{"compound": "yttrium tetraboride", "space_group": "P4/mbm", "system": "substitutional S on the B site (site 2 of 3), dopant: S, 6.25%", "method": "mBEEF", "mean density of states in a window of roughly ±0.4 eV centred on E_F [states/eV per atom]": 0.155}
{"compound": "TiIrGe (010)", "space_group": "Pnma", "system": "t_film = 7.9 Å", "method": "HSE06", "E_vac − E_CBM [eV]": 4.33}